Calculated properties

Crystal	Case	Method	Remark	E_detach (one atom to an isolated adatom) [eV]
6-atom cluster of copper on an α-cristobalite SiO₂(101) slab terminated with 4.9 single silanols nm⁻²	lowest-energy structure found, unreacted with the surface	rev-vdW-DF2	the same calculation in r2SCAN+rVV10 missed its lab check; may include a change of the surface itself; a cluster changed between flat and heaped in this method; the flat form isn't level	2.54